Formula; Space group; Case; Functional; Remark; Result; experiment
4H-tin(IV) sulfide; -; isolated sheet, 5 ML; PBE+D3; doubtful; ionization energy 6.68 eV; SnS2 (P-3m1): ionisation energy 6.44 eV (single crystal, 300 K, slight surface contamination, possible band bending, XPS)
rhombohedral Zn2SSe(11-20) slab; R3m; d_slab = 7.8 Å; DFT-PBE; -; electron affinity (EA) 3.59 eV; -
ZrSn2S6; -; Sb(Sn) in a sheet, 1/6 substitution; revPBE; -; WF 5.96 eV; -
trigonal TaNbCN; P3m1; -; PET-OMat-S (machine-learned potential); -; volume per atom 11.0 A^3/atom; -
hexagonal Co3Ru; P6_3/mmc; -; DFT (r2SCAN); -; "electronic DOS in a window of about ±0.4 eV centered on the Fermi energy 1.101 states/eV per atom; electron spin polarization in an energy window around EF -12.20 %; maximum local spin moment 1.702 μB"; -
hexagonal Ta3CN2; P-6m2; Sb(Ta) (next to 6 N), 1/12 substitution; DFT-PBE; -; "lattice parameter along the a axis 3.008 Å; lattice parameter c 8.726 Å; mean distance between the dopant and its 6 nearest neighbours 2.413 Å; per-atom volume change ΔV/V0 2.286 %"; -
trigonal carborundum(11-20) slab; P3m1; d_slab = 6.2 Å; DFT-PBE; -; surface energy per unit area 2.50 J/m^2; SiC (hexagonal, P63mc): mean surface energy 3 J/m²
triclinic Sn6S3SeTe2; P-1; S(i)^0, pure-element reservoirs, 24-atom supercell; DFT-PBEsol; -; formation energy E_f 1.62 eV; -
BaSeS; Cc; -; DFT-PBEsol; -; "lattice parameter along the a axis 9.308 Å; lattice parameter b 4.812 Å; lattice parameter c 9.135 Å; mass density 4.529 g/cm³; mean distance to the closest neighbouring atom 2.581 Å; lattice parameter β (conventional cell) 117.1 degrees"; -
rhombohedral InAlS3; R-3; Zn(Al), 1/6 substitution; DFT-PBE; doubtful: the moment doesn't fit the electron count, so bands are partly filled on this k-mesh; "computed largest energy gap near the Fermi level 1.097 eV; computed HOMO-LUMO gap 0.000 eV"; -
monoclinic lithium chromite; C2/m; N(O), 1/16 substitution; DFT-PBE; -; substitution energy E_sub 3.46 eV; -
NbWTe3S; -; isolated sheet; r2SCAN+rVV10; -; electronic DOS in a window of about ±0.4 eV centered on the Fermi energy 0.564 states/eV per atom; -